DFT results

Within r2SCAN+rVV10, the etch step (*O)Si(OH)3 + H2O(g) + H2O(g) → *OH + H2O(g) + Si(OH)4(g) (H2O breaking the last Si-O back bond, with a second H2O as the proton's relay; once the site has reacted with 1 H2O) on low-quartz SiO2 (0001) surface covered with geminal silanols at 9.7 OH groups per nm² (1.44 nm² cell) is found to have an E_HOMO of the reacted slab (E_vac = 0, any gas product removed) of -8.03 eV, an E_LUMO of the reacted slab (E_vac = 0, any gas product removed) of -1.93 eV and an outward surface dipole change per cell from before to after the step, with any gas-phase product removed of -0.17 e Å.